monoclinic Cu₃GeO₄ (Cm, No. 8), pressure: 12 GPa by r2SCAN+rVV10 => density of states within about 0.2 eV of the Fermi energy 0.782 states/eV per atom
tetragonal AlCu (P4/nmm, No. 129), same cell size and shape as NiCu by DFT (r2SCAN) => density of states within about 0.2 eV of the Fermi energy 0.317 states/eV per atom, avg. Fermi velocity v_F 8.696 10⁵ m/s
hexagonal AgIn (P6̄m2, No. 187) by RPBE => density of states within about 0.2 eV of the Fermi energy 0.311 states/eV per atom, avg. Fermi velocity v_F 11.23 10⁵ m/s
ZrPtSe3Te, sheet, -1% biaxial strain in its plane by DFT-PBE => density of states within about 0.2 eV of the Fermi energy 0.258 states/eV per atom
monoclinic GeSiCSn (Cm, No. 8), under uniaxial strain of +0.5% in the [001] direction by DFT-PBE => density of states within about 0.2 eV of the Fermi energy 0.285 states/eV per atom
cubic InAlO₃ (Pm3̄m, No. 221) by revPBE => density of states within about 0.2 eV of the Fermi energy 0.274 states/eV per atom
alpha′-Ag₃In (Pm3̄m, No. 221) by DFT-PBE => density of states within about 0.2 eV of the Fermi energy 0.289 states/eV per atom, avg. Fermi velocity v_F 12.68 10⁵ m/s
trigonal Ga₂NAs (P3m1, No. 156), under uniaxial strain of -1% in the [112̄0] direction by DFT-PBE => density of states within about 0.2 eV of the Fermi energy 0.143 states/eV per atom, strain energy 0.661 meV atom⁻¹, uniaxial stress (tension positive) -1.094 GPa
orthorhombic Ag₆InSn (Pmm2, No. 25), +1% equibiaxial strain in (100) by DFT (r2SCAN) => density of states within about 0.2 eV of the Fermi energy 0.288 states/eV per atom
NaSrNbBiO6 (F-43m), on the lattice of NaBaNbBiO6 by LAK => density of states within about 0.2 eV of the Fermi energy 0.164 states/eV per atom
tetragonal TiTaRu₂ (P4/mmm, No. 123) by MS2 => density of states within about 0.2 eV of the Fermi energy 0.681 states/eV per atom, avg. Fermi velocity v_F 3.415 10⁵ m/s
rhombohedral Co₃PdGeSi₃ (R3, No. 146) by WC => density of states within about 0.2 eV of the Fermi energy 0.442 states/eV per atom